Simulation summary

monoclinic HfO2 (P21/c), vacancy of Hf, charge +1, spin 1/2, about C1 symmetry, nucleus: Hf with 7 O at 2.03 to 2.19 Å, 2.18 Å from the atom with the most spin | PBEsol on HSE06 geometries (remark: a lower, rearranged state exists; the state is in doubt; the isotropic part lacks core polarization) | ¹⁷⁷Hf isotropic hyperfine parameter a_iso -17.3 MHz | ¹⁷⁷Hf anisotropic hyperfine parameter b (A∥ = a + 2b) -0.49 MHz